Computed values

[PBEsol] BiSbTe (space group P4/nmm): energy of formation = 0.01 eV/atom
[r2SCAN] orthorhombic Au7AgCoSn3 intermetallic (space group Imm2, orthorhombic): energy of formation = 0.06 eV/atom
[HSE06] tetragonal CdGa2 intermetallic (space group I4/mmm, tetragonal) (remark: doubtful: it relaxed to a cell whose proportions differ from the given one's by over 8%): energy of formation = 0.08 eV/atom
[r2SCAN] triclinic VSrSbO6 (space group P-1, triclinic), P-1-type order, 33% pairs of dissimilar atoms: energy of formation = -2.43 eV/atom
[SevenNet-l3i5 (machine-learned potential)] Cd2AlO4 (space group I4/mmm): energy of formation = -1.44 eV/atom
[BEEF-vdW] rhombohedral Hg2Sn2SeTe3 (space group R-3m, rhombohedral) (remark: doubtful: it includes the strain energy of another functional's geometry): energy of formation = -0.10 eV/atom
[WC] cubic SiC2N4 (space group Pn-3m, cubic): energy of formation = -0.18 eV/atom
[BEEF-vdW] rhombohedral Sn8Si7C (space group R3m, rhombohedral): energy of formation = 0.34 eV/atom
[revTPSS] tetragonal CdPb4S3Se2 (space group I4mm, tetragonal) (remark: doubtful: it includes the strain energy of another functional's geometry): energy of formation = -0.54 eV/atom
[RPA@r2SCAN] trigonal sodium lithium zinc selenide (NaLiZnSe2) (space group P3m1, trigonal): energy of formation = -1.21 eV/atom
[HSE06] GeC (space group P-4m2) (remark: doubtful: it includes the strain energy of another functional's geometry): energy of formation = 1.08 eV/atom
[SCAN+rVV10] cubic ruthenium germanide (Ru3Ge) (space group Fm-3m, cubic) (remark: doubtful): energy of formation = 0.14 eV/atom
[LAK] tetragonal AgBaPO4 (space group P-42c, tetragonal): energy of formation = -2.36 eV/atom
[PBEsol+D3(BJ)] SnHg3Se4 (space group I-42m) (remark: doubtful: it includes the strain energy of another functional's geometry): energy of formation = -0.10 eV/atom
[r2SCAN+D3(BJ)] Bi2AsSe2 (space group C2/m): energy of formation = -0.28 eV/atom
[PET-OMat-S (machine-learned potential)] orthorhombic SbB3N4 (space group Amm2, orthorhombic): energy of formation = -0.35 eV/atom
[HSE06] antiperovskite InSc3N (space group Pm-3m, cubic): energy of formation = -1.23 eV/atom
[LDA] trigonal Sn2GeSSe5 (space group P3m1, trigonal): energy of formation = -0.28 eV/atom
[MACE-MPA-0 (machine-learned potential)] cubic cesium sodium antimonide (CsNa2Sb) (space group Fm-3m, cubic): energy of formation = -0.37 eV/atom
[LDA] C8H18N2Se4 (space group C2/m) (remark: doubtful: it includes the strain energy of another functional's geometry): energy of formation = -0.13 eV/atom
[PBEsol] monoclinic sodium lanthanum yttrium selenide (Na2LaYSe4) (space group P2/m, monoclinic): energy of formation = -1.71 eV/atom
[SCAN] tetragonal Pd2AuIn intermetallic (space group P42/mmc, tetragonal) (remark: doubtful: it includes the strain energy of another functional's geometry): energy of formation = -0.41 eV/atom
[r2SCAN+rVV10] trigonal Ni2Cu7 intermetallic (space group P-31m, trigonal): energy of formation = 0.02 eV/atom
[RPA@r2SCAN] hexagonal AuMo4GeC2 (space group P-6m2, hexagonal): energy of formation = -0.02 eV/atom